Simulation summary

Task: estimate the HSE06 hybrid DFT result for Si-site Cd (Cd_Si) in zinc-blende GeSi (F-43m) (modeled as ordered, charge state q = -2).
Answer: d(Cd–Ge) for the 4 closest Ge atoms 2.50 Å and harmonic cadmium–germanium stretch constant for the 4 closest germanium atoms 7.1 eV/Å²